Compound  Symmetry  System  Theory  Remark  Result
3C-SiC  F-43m  Pt on Si's site, net spin 2 μB at charge 0 and 3 μB at charge -1  DFT-HSE06  the spin is unsure; such barriers missed their lab check, and real ones can be far lower  classical capture barrier from the configuration-coordinate curves (electron capture at charge 0) 0.03 eV; Marcus capture barrier (electron capture at charge 0) 0.03 eV; Marcus capture barrier (hole capture at charge -1) 1.77 eV
monoclinic gallium oxide  -  K_Ga, gallium site having 4 oxygen neighbours, mean distance 1.84 Å, excess of spin-up over spin-down worth 4 μB at charge +2 and 3 μB at charge +1, charge +1 relaxed to a metastable form  HISS  the same atoms are lower as another defect; the spin is unsure; from an extrapolated curve; such barriers missed their lab check, and real ones can be far lower  classical capture barrier from the configuration-coordinate curves (electron capture at charge +2) 1.77 eV
α-alumina  R3̄c  As_Al, spin magnetic moments of 1 and 0 μB in charge states -3 and -4, respectively, metastable in charge state -3  DFT-HSE06  one charge is never the lowest (negative U); an unsure charge correction; the carrier changes its orbital on the way; such barriers missed their lab check, and real ones can be far lower  classical capture barrier from the configuration-coordinate curves (electron capture at charge -3) 0.04 eV; Marcus capture barrier (electron capture at charge -3) 0.01 eV
rutile (titanium dioxide)  -  Co_Ti, total spin moment of 2 μB in the +1 charge state and 1 μB in the 0 charge state  DD-r²SCAN  one charge is never the lowest (negative U); the same atoms are lower as another defect; depends on the cell's size; the host also self-traps holes; from an extrapolated curve; such barriers missed their lab check, and real ones can be far lower  classical capture barrier from the configuration-coordinate curves (hole capture at charge 0) 0.10 eV; Marcus capture barrier (hole capture at charge 0) 0.09 eV
bixbyite In2O3  Ia-3  N on O's site next to interstitial H, net spin 1 μB at charge +1 and 0 μB at charge 0, in a metastable form at charge +1  DD-r²SCAN  one charge is never the lowest (negative U); the host also self-traps holes; such barriers missed their lab check, and real ones can be far lower  classical capture barrier from the configuration-coordinate curves (hole capture at charge 0) 0.10 eV; Marcus capture barrier (hole capture at charge 0) 0.03 eV
monoclinic HfO2  P21/c  Si on Hf's site next to a vacancy of O, on the O site with 3 Hf neighbours at a mean 2.08 Å, net spin 1 μB at charge +1 and 0 μB at charge 0, in a metastable form at charge 0  DFT-HSE06  one charge is never the lowest (negative U); the host also self-traps holes; such barriers missed their lab check, and real ones can be far lower  classical capture barrier from the configuration-coordinate curves (hole capture at charge 0) 1.31 eV; Marcus capture barrier (hole capture at charge 0) 1.65 eV
HfZrO4  Pc  Rh on Hf's site, net spin 1 μB at charge -4 and 0 μB at charge -5, in a metastable form at charge -4  DFT-r2SCAN  it has rearranged away from the named sites; one charge is never the lowest (negative U); such barriers missed their lab check, and real ones can be far lower  classical capture barrier from the configuration-coordinate curves (electron capture at charge -4) 0.04 eV; Marcus capture barrier (electron capture at charge -4) 0.03 eV
β-Si3N4  P63/m  P on Si's site, net spin 1 μB at charge 0 and 0 μB at charge -1, in a metastable form at charge 0  DFT-r2SCAN  one charge is never the lowest (negative U); it has rearranged away from the named sites; one vibration describes it poorly; the carrier moves to other atoms on the way, and a lower barrier may exist; such barriers missed their lab check, and real ones can be far lower  classical capture barrier from the configuration-coordinate curves (hole capture at charge -1) 0.29 eV; Marcus capture barrier (hole capture at charge -1) 0.01 eV